[PBEsol] zinc aluminate spinel, substitutional beryllium impurity at the aluminum site (Be_Al), 1 out of 8: substitution energy = 4.47 eV
[HSE06] CdZn3S3Te [Cm], Bi substituting for S (site 3 of 3), 1 in 12: substitution energy = 2.98 eV
[MACE-MPA-0 (machine-learned potential)] fergusonite yttrium niobate, substitutional hafnium impurity at the niobium site (Hf_Nb), 1 out of 4: substitution energy = -0.75 eV
[r2SCAN] Ta5B2Ge [Fmmm], Nb substituting for Ta (4-fold site), 1 in 20: substitution energy = -0.02 eV
[r2SCAN] MgCN2 [R-3m], Ca substituting for Mg, 1 in 16: substitution energy = -0.73 eV
[r2SCAN] Cu2Te2O5Cl2 [P-4], F substituting for Cl, 1 in 8 (remark: not the ground state): substitution energy = -1.37 eV
[r2SCAN+D3(BJ)] ZrNbSnS6 [P3m1], Se substituting for S (site 5 of 6), 1 in 24: substitution energy = 0.33 eV
[HSE06] In7AsSb6 [I-4m2], Cd substituting for In (site 2 of 4), 1 in 14 (remark: doubtful: it includes the strain energy of another functional's geometry): substitution energy = 0.73 eV
[r2SCAN] Ta2NbVN4 [P-6m2, No. 187], substitutional oxygen impurity at the nitrogen site (O_N) (next to 3 Ta and 3 V), 1 out of 16: substitution energy = -1.12 eV
[PBEsol] RbK2SbBr6 [R3], S substituting for Br (site 2 of 2), 1 in 18: substitution energy = 2.31 eV
[r2SCAN+D3(BJ)] SrCu2O2 [I41/amd], Sc substituting for Cu, 1 in 12: substitution energy = -0.87 eV
[HSE06] beta-WB [Cmcm], Zr substituting for W, 1 in 14: substitution energy = -1.20 eV
[r2SCAN+rVV10] TlCuMnSe2 [I-4m2], Al substituting for Mn, 1 in 5 (remark: not the ground state): substitution energy = 0.55 eV
[LDA] InAlB4N6 [P3m1], Pb substituting for Al, 1 in 4 (remark: doubtful: it includes the strain energy of another functional's geometry): substitution energy = 9.12 eV
[r2SCAN] SrLaFeSnO6 [Pc], Al substituting for Sn, 1 in 4 (remark: not the ground state): substitution energy = -2.39 eV
[r2SCAN+rVV10] PdGeS3 [C2/m, No. 12], substitutional bismuth impurity at the germanium site (Bi_Ge), 1 out of 6: substitution energy = 1.70 eV